Simulation summary

PET-OMat-S (machine-learned potential) run on Na4Fe3ZnAs4 (space group Pmm2), uniaxial [100] strain of -0.5% finished: volume = 18.9 A^3/atom
PBEsol run on MgAlCH (space group P4/mmm), +0.75% uniaxial strain along [110] (remark: without LO-TO splitting) finished: highest Γ-point phonon frequency = 919 cm⁻¹
MACE-MPA-0 (machine-learned potential) run on InGa2BSb4 (space group P3m1) finished: formation energy = 0.12 eV/atom
MACE-MPA-0 (machine-learned potential) run on Nb5Ti3N8 (space group P2/m), uniaxial [010] strain of -1% finished: volume = 10.4 A^3/atom